Computed values

r²SCAN ΔSCF predicts that the V_Cd–H_i pair in zinc-blende CdTe (#216) (charge +1, atom: Te with 3 Cd at 2.77 to 2.80 Å, 2.6 Å from the defect) (remark: such values missed their lab check, which had only other elements) has a core-level Te 3d binding-energy shift (relative to the perfect crystal) of -0.24 eV, an initial-state part of the Te 3d shift (relative to the perfect crystal) of -0.26 eV and a final-state (screening) part of the Te 3d shift (relative to the perfect crystal) of 0.02 eV.